First-principles data

Crystal	Symmetry	Functional	Mean electron mass [electron masses]
AlZnAsS	R3m, No. 160	r²SCAN	0.21